PBE+D3(BJ) predicts that the (10-11) face of ilmenite NaSbO3 (slab thickness = 13.5 Å) (remark: doubtful: it includes the strain energy of another functional's geometry) has a surface energy per unit area of 1.15 J/m2.
PBEsol gives the (010) face of Co2AgCu intermetallic (Cm) (slab thickness = 7.7 Å) a surface energy per unit area of 1.86 J/m2.
PBEsol predicts that the (001) surface of Sn4Ge3 (C2/m) (12.1 Å film) has a surface energy per unit area of 0.41 J/m2.
r²SCAN predicts that the (100) surface of Ga3PAsSb (Imm2) (6.0 Å film) (remark: doubtful: it includes the strain energy of another functional's geometry) has a surface energy per unit area of 0.72 J/m2.
RPBE predicts that the (0001) face of hexagonal WSi2 (slab thickness = 4.4 Å) (remark: doubtful: it includes the strain energy of another functional's geometry) has a surface energy per unit area of 1.90 J/m2.
PBE predicts that the (110) face of B1 N1 (F-43m) (slab thickness = 3.8 Å) (remark: doubtful: it includes the strain energy of another functional's geometry) has a surface energy per unit area of 3.06 J/m2.
vdW-DF-cx predicts that the (010) surface of Na2CoGaO4 (C2/m) (5.9 Å film) (remark: doubtful: it includes the strain energy of another functional's geometry) has a surface energy per unit area of 1.71 J/m2.
LDA predicts that the (11-20) face of Ge2 Pb1 Si1 (R3m) (slab thickness = 10.6 Å) (remark: doubtful: it includes the strain energy of another functional's geometry) has a surface energy per unit area of 0.77 J/m2.
PET-MAD-S 1.6 (machine-learned potential) predicts that the (0001) face of hexagonal GeO2 (slab thickness = 7.7 Å) has a surface energy per unit area of 1.00 J/m2.
PBE predicts that the (11-20) face of Al2 C1 S1 (R3m) (slab thickness = 13.8 Å) has a surface energy per unit area of 1.13 J/m2.
PBE predicts that the (101) face of Bi2 O2 Se1 (I4/mmm) (slab thickness = 7.4 Å) (remark: doubtful: it includes the strain energy of another functional's geometry) has a surface energy per unit area of 0.45 J/m2.
MEAM (force field) predicts that the (110) face of osbornite (TiN) (slab thickness = 7.4 Å) has a surface energy per unit area of 3.27 J/m2.